Calculated properties

MS-B86bl predicts that the (100) surface of LaIr2Al2 (space group P4/nmm) (12.8 Å film) (remark: doubtful: it includes the strain energy of another functional's geometry) has a surface energy σ of 1.61 J/m^2.

HSE12 predicts that the (110) surface of Al2PSb (space group I-42d) (6.2 Å film) has an electron affinity of 4.83 eV.

PBEsol predicts that CrMnAl (space group I4mm) has a lowest optical phonon frequency at Γ (imaginary shown as negative) of 281.3 cm⁻¹.

r²SCAN predicts that VW3N4 (space group Imm2) has a formation energy of -0.51 eV per atom.